DFT results

| formula | symmetry | case | method | remark | result |
|---|---|---|---|---|---|
| tetragonal Ag5Cu2 | I4/mmm, No. 139 | substitutional Mg on the Ag site (site 3 of 3), substitution level 1/25 | DFT-r2SCAN | - | ΔE_sub -0.48 eV |
| SrLa2SnO6 | R-3 | - | DFT-r2SCAN | - | a 6.122 Å; c-axis length 14.45 Å |
| (101) tetragonal Pd2Ge surface | I4/mmm, No. 139 | 13.3 Å thick film | DFT-PBEsol | - | E_surf 1.04 J m⁻² |
| 1T-HfTe2 | P-3m1 | sheet, 1 layer | DFT (LDA) | - | theoretical band gap 0.00 eV |
| monoclinic ordered PbS0.625Se0.125Te0.25 | P2/m, No. 10 | neutral Te on the S site (site 3 of 3), vs. pure elements, 32 atoms/cell | PET-OMAD-S (machine-learned potential) | - | E_f 0.33 eV |
| rhombohedral Ti2Mo5 | R-3m, No. 166 | substitutional Pb on the Mo site (site 2 of 3), substitution level 1/20 | SevenNet-0 (machine-learned potential) | - | ΔE_sub 1.88 eV |
| Nb2CuAl3 | P63/mmc | (10-10) surface, 4.4 Å film | mBEEF | doubtful: the k-mesh, or the interpolation on it, may be too coarse | work function Φ 4.31 eV |
| Gd2Nb2PO7 | P1 | close pair | HISS | doubtful: it includes the strain energy of another functional's geometry | E_int of the pair (< 0 for attraction) -3.907 eV |
| orthorhombic Sr2Au4AgZn3 | C222, No. 21 | substitutional Ni on the Zn site (5-fold site), substitution level 1/9 | DFT-PBEsol | - | D(E) averaged from about 0.4 eV below to about 0.4 eV above EF 0.419 states/eV per atom |
| 1T-HfS2 | - | substitutional Ba on the Hf site, substitution level 1/9 | r²SCAN+rVV10 | - | net μ_spin per cell 2 μ_B; maximum site-projected spin moment 0.279 μ_B |
| orthorhombic LaNi4Si | Cmmm, No. 65 | neutral La vacancy, vs. pure elements, 36 atoms/cell | r²SCAN+SOC | - | E_f 4.08 eV |
| ZnReF6 | R-3 | (11-20) surface, 7.8 Å film | HISS | - | maximum site-projected spin moment 1.841 μ_B |